Calculated properties

the reaction Ru(C2H5)Cp(CO)2* → Ru(C2H5)Cp(CO)* + CO* on Ru(10-11)
functional: rev-vdW-DF2
remark: this method missed its lab check; the saddle is mainly another motion than the bond's breaking
activation barrier from the adsorbed reactant: 0.40 eV

(CH3)3CN ligand loss, Mo((CH3)3CN)2(N(CH3)2)2(ads) → Mo((CH3)3CN)(N(CH3)2)2(ads) + (CH3)3CN(ads), on Mo(321) with 16.2 B atoms/nm² preadsorbed, supercell area of 1.67 nm²
functional: r2SCAN+rVV10//rev-vdW-DF2
remark: the same calculation in rev-vdW-DF2 missed its lab check on clean surfaces' barriers; an adsorbed state may be short-lived; the barrier may be far too high, as the path may not begin at the reactant's lowest pose; the surface itself rearranges; only an estimate, as no saddle converged
activation barrier from the adsorbed reactant: 0.88 eV

scission of surface-bound (CH3)2NNH2 into surface-bound N(CH3)2 and NH2 on Rh(111) predosed with F to 9.9 atoms/nm², supercell area of 1.01 nm²
functional: optB88-vdW//rev-vdW-DF2
remark: the same calculation in rev-vdW-DF2 missed its lab check on clean surfaces' barriers; the barrier may be too high, as the path starts above the reactants' lowest state
activation barrier from the adsorbed reactant: 1.32 eV
energy of the transition state less that on the clean surface, both relative to the gas: -0.49 eV

reaction Ir(acac)(CO)2* → Ir(CH3C(O)CC(CH3)O)(CO)2* + H* on Ir(211) precovered with 2.2 Si per nm², 1.82 nm² cell, acac: acetylacetonate
functional: optB88-vdW//rev-vdW-DF2
remark: the same calculation in rev-vdW-DF2 missed its lab check on clean surfaces' barriers
activation barrier from the adsorbed reactant: 0.75 eV
energy of the transition state relative to the gas-phase reactant: -2.56 eV

reaction Al(CH3CH(CH2)CH3)(dmap)* → Al(dmap)* + CH3CH(CH2)CH3* on Al/Cu-terminated θ-CuAl2(101), dmap: 1-dimethylamino-2-propoxide
functional: r2SCAN+rVV10//rev-vdW-DF2
remark: the same calculation in rev-vdW-DF2 missed its lab check
activation barrier from the adsorbed reactant: 1.02 eV

decomposition of surface-bound Al(C2H5)2 to surface-bound Al(C2H5) and C2H5 on aluminum-terminated NiAl(100)
functional: rev-vdW-DF2
remark: this method missed its lab check
activation barrier from the adsorbed reactant: 0.10 eV